Simulation summary

C in Fd-3m, point defect Li_C, charge -2, spin 1/2, about C3v symmetry, nucleus: C with 3 C at 1.47 to 1.50 Å and 1 Li at 1.70 Å, 2.8 Å from the atom with the most spin, mean of 3 alike; hybrid DFT (HSE06); ¹³C Fermi contact term a: 20.8 MHz; anisotropic ¹³C HFC A_aniso (A∥ = A_iso + 2A_aniso): 9.34 MHz; Voronoi spin population of the atom: 0.071 electrons; s-orbital spin population in the atom's PAW sphere: 0.004 electrons; l = 1 component of the spin population in the atom's PAW sphere: 0.048 electrons
4H-SiC, F_i-B_Si associate, 4H polytype, charge -1, spin 1/2, on the quasi-cubic site of Si, about C1 symmetry, nucleus: C with 4 Si at 1.83 to 1.90 Å, 2.57 Å from the atom with the most spin; hybrid DFT (HSE06) (remark: this charge is never the stable one); ¹³C Fermi contact term a: 33.7 MHz; anisotropic ¹³C HFC A_aniso (A∥ = A_iso + 2A_aniso): 3.37 MHz; Voronoi spin population of the atom: 0.034 electrons; s-orbital spin population in the atom's PAW sphere: 0.005 electrons; l = 1 component of the spin population in the atom's PAW sphere: 0.015 electrons
monoclinic HfO2 in P21/c, Sn_Hf-C_O associate, charge +1, spin 1/2, on the O site with 3 Hf at a mean 2.08 Å, about C1 symmetry, nucleus: C with 1 O at 1.41 Å, 1 Sn at 2.14 Å and 2 Hf at 2.31 to 2.33 Å, part of the defect and with the most spin; hybrid DFT (HSE06) (remark: this charge is never the stable one); ¹³C Fermi contact term a: 96.1 MHz; anisotropic ¹³C HFC A_aniso (A∥ = A_iso + 2A_aniso): 63.7 MHz; Voronoi spin population of the atom: 0.688 electrons; s-orbital spin population in the atom's PAW sphere: 0.025 electrons; l = 1 component of the spin population in the atom's PAW sphere: 0.346 electrons